Relaxed structures from a DFT study of Hf on Al's site next to Si on Al's site in Al2O3 (R-3c)

They can include metastable forms and reference structures, such as a clean host or a free molecule. Learned potentials proposed many of the starting structures, and made any amorphous part.

A periodic cell (Al74HfO114Si, charge -2), relaxed in r2SCAN:
190
Lattice="4.7594 10.9914 -4.332 7.1392 -9.6175 -4.332 -11.8986 -1.3739 -4.332" pbc="T T T"
O -0.738 -1.487 -11.905
O 1.617 0.061 -11.856
O -0.934 1.374 -11.9
Al 0.008 -0.004 -11.052
Al 2.379 1.374 -10.745
Al 0.011 -2.744 -10.58
Al -2.365 1.374 -10.584
O 3.091 -2.863 -9.761
O -4.009 -1.27 -9.754
O 5.497 -1.26 -9.754
O -1.461 -0.01 -9.754
O -1.646 2.875 -9.761
O -1.643 -5.356 -9.74
O -3.826 -4.122 -9.737
O 0.916 -4.131 -9.747
O -1.645 -2.851 -9.744
O 0.714 -1.286 -9.722
O 3.309 0.01 -9.739
O -4.005 1.265 -9.739
O 0.734 1.251 -9.739
O 5.516 1.262 -9.722
O 3.095 2.861 -9.739
O -3.824 4.118 -9.746
O 0.908 4.146 -9.722
O -1.656 5.394 -9.747
Al -4.756 -5.503 -8.89
Al 0.007 -5.509 -8.899
Al -2.367 -1.368 -8.903
Al 2.381 -1.353 -8.92
Al 7.127 -1.366 -8.903
Al 0.017 2.736 -8.92
Al 4.74 2.738 -8.92
Al -4.734 2.752 -8.899
Al -2.396 6.87 -8.899
Al -4.711 -8.261 -8.374
Al -2.375 -4.129 -8.42
Al 2.371 -4.131 -8.433
Al -4.753 -0.004 -8.429
Al 0.021 0.012 -8.402
Al 4.738 0.012 -8.402
Al 9.521 0.008 -8.42
Al -2.383 4.133 -8.433
Al 2.379 4.097 -8.402
Al -4.77 8.294 -8.374
O 3.86 -1.456 -7.658
O -0.812 1.507 -7.658
O 4.09 4.071 -7.658
O -5.488 -6.76 -7.574
O -0.723 -6.748 -7.568
O -3.299 -5.487 -7.573
O 1.459 -5.502 -7.582
O -5.485 -4.253 -7.574
O -0.73 -4.236 -7.582
O 4.019 -4.24 -7.582
O 1.635 -2.698 -7.576
O -3.095 -2.649 -7.577
O 6.425 -2.642 -7.583
O -5.604 -1.432 -7.59
O -0.937 -1.37 -7.574
O 8.6 -1.355 -7.577
O 1.634 -0.212 -7.555
O -3.121 -0.122 -7.583
O 6.413 -0.126 -7.574
O -5.452 1.505 -7.585
O 4.125 1.521 -7.555
O 8.792 1.486 -7.582
O -3.302 2.761 -7.582
O 1.379 2.812 -7.555
O 6.278 2.765 -7.576
O -5.478 4.026 -7.581
O 8.794 4.014 -7.582
O -0.775 4.055 -7.576
O -7.853 5.621 -7.574
O -3.115 5.609 -7.582
O 1.661 5.617 -7.574
O -5.681 6.871 -7.574
O -0.924 6.871 -7.582
O -3.103 8.121 -7.568
O -0.862 -9.621 -7.524
O -3.136 -8.301 -7.524
Al -7.128 -6.876 -6.742
Al -2.387 -6.875 -6.72
Al 2.368 -6.877 -6.742
Al -4.728 -2.787 -6.735
Al -0.022 -2.757 -6.742
Al 4.781 -2.76 -6.749
Al 9.536 -2.701 -6.735
Al -7.076 1.422 -6.726
Al -2.402 1.361 -6.749
Al 7.157 1.36 -6.742
Al -4.76 5.509 -6.742
Al 0.002 5.519 -6.742
Al 4.758 5.521 -6.749
Al -2.381 9.626 -6.72
Al -0.008 -5.509 -6.252
Al 4.733 -5.488 -6.253
Al 2.38 -1.508 -6.312
Al -7.057 -1.4 -6.268
Al -2.398 -1.385 -6.256
Al 7.157 -1.384 -6.256
Al -9.538 2.832 -6.268
Al -4.74 2.767 -6.253
Al -0.117 2.814 -6.312
Al 4.874 2.815 -6.312
Al 7.145 6.843 -6.253
Al -2.388 6.882 -6.252
Al 2.379 6.89 -6.256
Al 2.37 -9.61 -6.248
Al -4.762 -5.507 -6.248
Hf 2.379 1.374 -6.159
O 3.333 -0.238 -5.521
O 0.507 1.353 -5.521
O 3.298 3.006 -5.521
O 3.119 -8.133 -5.415
O 0.933 -6.883 -5.429
O 5.65 -6.845 -5.414
O -1.658 -5.6 -5.422
O 3.098 -5.617 -5.414
O 7.865 -5.6 -5.393
O -8.797 -4.05 -5.414
O -4.027 -4.02 -5.412
O 0.717 -4.034 -5.407
O 5.5 -4.028 -5.416
O -6.197 -2.77 -5.408
O -1.476 -2.763 -5.422
O 3.314 -2.829 -5.427
O -8.709 -1.597 -5.391
O -4.037 -1.496 -5.405
O 0.706 -1.527 -5.427
O 5.543 -1.538 -5.405
Al -9.519 0 -5.416
O -6.403 0.11 -5.393
O -1.725 0.09 -5.405
O -3.859 1.372 -5.416
O 5.728 1.375 -5.427
O -8.542 1.5 -5.391
O -6.374 2.65 -5.414
O -1.728 2.666 -5.427
O -4.034 4.247 -5.414
O 0.703 4.273 -5.427
O 5.552 4.285 -5.427
O -1.473 5.517 -5.407
O 3.319 5.57 -5.405
O 0.724 6.781 -5.422
O 5.497 6.777 -5.416
O 3.102 8.365 -5.405
O 0.911 9.618 -5.412
Al 4.767 -8.231 -4.567
Al -2.382 -4.136 -4.571
Al 2.37 -4.147 -4.567
Al -4.768 0 -4.558
Al -0.065 -0.035 -4.574
Al 4.821 -0.039 -4.574
Al -2.397 4.142 -4.567
Al 2.382 4.195 -4.574
Al 4.763 8.251 -4.558
Al 2.391 -6.873 -4.101
Al -0.007 -2.752 -4.097
Al 4.764 -2.771 -4.098
Al -4.768 -2.749 -4.088
Al -2.403 1.381 -4.098
Al -0.001 5.503 -4.097
Al 4.777 5.512 -4.098
Al -7.179 1.34 -4.042
Si 2.379 1.374 -3.453
O 1.662 -5.391 -3.25
O -0.925 -4.106 -3.251
O 1.649 -2.902 -3.253
O -0.819 -1.301 -3.258
O 1.312 -0.229 -3.267
O 4.301 1.251 -3.267
O 1.525 3.099 -3.267
O -0.958 4.144 -3.253
O 1.662 5.481 -3.258
O 3.845 -4.139 -3.249
O -3.127 -2.865 -3.245
O -5.483 -1.27 -3.241
O 4.057 -1.293 -3.229
O -3.322 0.006 -3.242
O -5.491 1.262 -3.242
O -0.769 1.254 -3.229
O -3.128 2.861 -3.249
O 3.85 4.16 -3.229
Al 2.39 -1.453 -2.394
Al -2.43 -1.382 -2.403
Al -0.074 2.778 -2.394
Al -0.064 -0.058 -1.936
O 0.916 -1.38 -1.061
O -1.68 -0.119 -1.076
O 0.591 1.47 -1.059
